First-principles data

Crystal	Symmetry	System	Method	Calculated bandgap energy [eV]	measured
wurtzite boron monoarsenide	-	+2.4% equibiaxial strain in (0001)	GW (G0W0 from PBE)	1.59	unstrained BAs (zincblende, F-43m): band gap = 1.82 eV
TaNbV$_{2}$O$_{10}$	Pm	-1.2% equibiaxial strain in (100)	HSE	3.20	-
CoMgTi4O8	F-43m	-	AM05	0.00	-
ordered Ge$_{0.5}$Si$_{0.5}$O$_{2}$	Pc	biaxially strained by +3% in the (001) plane, cell otherwise fixed	DFT-LDA	4.45	-